| Crystal | Case | Functional | Remark | Result |
|---|---|---|---|---|
| splitting of the silicon–hydrogen bond of Si(GeH$_{3}$)(SiH$_{3}$)$_{2}$–H (a cluster mimicking SiGe) by the OH⁻ anion in water | associative pathway, 3 additional explicit waters, etchant concentration 1 mol/L | ωB97M-V/C-PCM//B3LYP-D4 | this method missed its lab check | ΔG‡ at 25 °C (maximum rise in G from the reactants or any prior minimum) 70.1 kJ/mol; base-10 logarithm of the per-bond Eyring rate in s⁻¹ at 25 °C and an etchant concentration of 1 mol L⁻¹ 0.5 |
| aqueous oxidation of the Si-Si bond of Si(OSiH3)3-SiH3 (a cluster model of silicon under its native oxide) by H2O2 | single-step oxidation in 1 M etchant, 3 extra water molecules treated explicitly | ωB97M-V/SMD//B3LYP-D4 | this method missed its lab check | ΔG‡ at 25 °C (maximum rise in G from the reactants or any prior minimum) 114.8 kJ/mol; base-10 logarithm of the per-bond Eyring rate in s⁻¹ at 25 °C and an etchant concentration of 1 mol L⁻¹ -7.3; decimal logarithm of the second-order Eyring rate coefficient per bond in dm³ mol⁻¹ s⁻¹ at 25 °C and infinite dilution -7.3 |
| Si–O bond cleavage by H$_{3}$PO$_{4}$ in the low-k organosilicate cluster model Si(CH$_{3}$)$_{2}$F-OSiH$_{3}$ in aqueous solution | associative pathway, 3 additional explicit waters, etchant concentration 1 mol/L | r2SCAN-D4/SMD//B3LYP-D4 | this method missed its lab check | ΔG‡ at 25 °C (maximum rise in G from the reactants or any prior minimum) 78.4 kJ/mol; base-10 logarithm of the per-bond Eyring rate in s⁻¹ at 25 °C and an etchant concentration of 1 mol L⁻¹ -0.9 |
| bond-breaking attack by aqueous HF, with H$_{3}$PO$_{4}$ present, on the Si–O bond of the low-k SiOCH model cluster Si(OSiH$_{3}$)$_{2}$(CH$_{3}$)–OSiH$_{3}$ | 3 extra explicit H2O, [preassociated etchant] = 1 M, associative mechanism | ωB97M-V/SMD//B3LYP-D4 | this method missed its lab check | ΔG‡ at 25 °C (maximum rise in G from the reactants or any prior minimum) 74.4 kJ/mol; log10 of the Eyring rate constant per bond (s⁻¹) at 25 °C and 1 M preassociated etchant -0.2 |
| hydrolysis of the Si–O bond of Si(CH$_{3}$)$_{2}$F-OSiH$_{3}$ (a low-k organosilicate cluster model) in aqueous solution | neat H₂O, associative path, 3 added explicit H₂O | PBE0-D3(BJ)/SMD//B3LYP-D4 | this method missed its lab check; a lower path may exist | ΔG‡ at 25 °C (maximum rise in G from the reactants or any prior minimum) 103.0 kJ/mol; log10 k (Eyring, per bond, k in s⁻¹, 25 °C, pure water) -5.3 |
| aqueous cleavage of the Si-C bond of Si(OH)3-C2H5 (a cluster model of a low-k film, as made or after a plasma) by F⁻ | associative pathway, 3 additional explicit waters, etchant concentration 1 mol/L | LC-ωPBE-D3(BJ)/SMD//B3LYP-D4 | this method missed its lab check | ΔG‡ at 25 °C (maximum rise in G from the reactants or any prior minimum) 184.8 kJ/mol; base-10 logarithm of the per-bond Eyring rate in s⁻¹ at 25 °C and an etchant concentration of 1 mol L⁻¹ -19.6 |
| Si(OH)$_{3}$-OGe(OH)$_{3}$ + HF$_{2}$⁻ reaction (aqueous, Si-O cleavage, SiGe oxide cluster model) | associative pathway, 3 additional explicit waters, etchant concentration 1 mol/L | ωB97M-V/SMD//B3LYP-D4 | this method missed its lab check | ΔG‡ at 25 °C (maximum rise in G from the reactants or any prior minimum) 42.6 kJ/mol; base-10 logarithm of the per-bond Eyring rate in s⁻¹ at 25 °C and an etchant concentration of 1 mol L⁻¹ 5.3; decimal logarithm of the second-order Eyring rate coefficient per bond in dm³ mol⁻¹ s⁻¹ at 25 °C and infinite dilution 5.3 |
| aqueous Ge(OH)$_{3}$-H + OH⁻ reaction (Ge-H bond broken) | associative pathway, 3 additional explicit waters, etchant concentration 1 mol/L | ωB97M-V/SMD//B3LYP-D4 | this method missed its lab check; ωB97M-V's barriers for Ge and SiGe are far above those from measured etch rates | ΔG‡ at 25 °C (maximum rise in G from the reactants or any prior minimum) 93.1 kJ/mol; base-10 logarithm of the per-bond Eyring rate in s⁻¹ at 25 °C and an etchant concentration of 1 mol L⁻¹ -3.5; decimal logarithm of the second-order Eyring rate coefficient per bond in dm³ mol⁻¹ s⁻¹ at 25 °C and infinite dilution -3.5 |
| aqueous cleavage of the Si-Sb bond of SiH2(OH)-SbH2 (a cluster model of antimony-doped silicon) by OH⁻ | associative pathway, 3 additional explicit waters, etchant concentration 1 mol/L | ωB97M-V/SMD//B3LYP-D4 | this method missed its lab check | ΔG‡ at 25 °C (maximum rise in G from the reactants or any prior minimum) 52.1 kJ/mol; base-10 logarithm of the per-bond Eyring rate in s⁻¹ at 25 °C and an etchant concentration of 1 mol L⁻¹ 3.7; decimal logarithm of the second-order Eyring rate coefficient per bond in dm³ mol⁻¹ s⁻¹ at 25 °C and infinite dilution 5.7 |
| aqueous cleavage of the Si-O bond of Si(CH3)3-OSi(OH)3 (a cluster model of a silylated oxide or low-k film) by HF with H3PO4 | 3 more waters included explicitly, 1 mol dm⁻³ etchant with its components already associated, proceeds directly with no adduct | LC-ωPBE-D3(BJ)/SMD//B3LYP-D4 | this method missed its lab check | ΔG‡ at 25 °C (maximum rise in G from the reactants or any prior minimum) 92.7 kJ/mol; log10 of the Eyring rate constant per bond (s⁻¹) at 25 °C and 1 M preassociated etchant -3.5 |
| the aqueous cleavage of the Ge-H bond of GeH(GeH3)2-H (a cluster model of germanium) by HF | 3 further explicit waters, etchant at 1 mol/L, direct path with no adduct | PBE0-D3(BJ)/SMD//B3LYP-D4 | this method missed its lab check; ωB97M-V's barriers for Ge and SiGe are far above those from measured etch rates | ΔG‡ at 25 °C (maximum rise in G from the reactants or any prior minimum) 141.1 kJ/mol; base-10 logarithm of the per-bond Eyring rate in s⁻¹ at 25 °C and an etchant concentration of 1 mol L⁻¹ -11.9 |
| the aqueous cleavage of the Mo-O bond of MoO2(OH)-OMoO2OH (a cluster model of MoO3) by OH⁻ | 3 further explicit waters, etchant at 1 mol/L, hydrolysis | PBE0-D3(BJ)/SMD//B3LYP-D4 | this method missed its lab check; the metal has fewer neighbors than in many solids, so may react far more easily than its film; the metal may hold too few waters; ωB97M-V's barriers on metals are below measured ones; forms with a further bridge, which can be much lower, were left out | ΔG‡ at 25 °C (maximum rise in G from the reactants or any prior minimum) 35.7 kJ/mol; base-10 logarithm of the per-bond Eyring rate in s⁻¹ at 25 °C and an etchant concentration of 1 mol L⁻¹ 6.5 |